Simulation summary

| formula | system | functional | Ru–Te nearest-neighbour bond length for charge +2 [Å] | Ru–Te nearest-neighbour bond length for charge +1 [Å] | Ru–Cd nearest-neighbour bond length for charge 0 [Å] |
|---|---|---|---|---|---|
| CdTe | Ru interstitial | DD-RSH-CAM | 2.73 | 2.82 | 2.62 |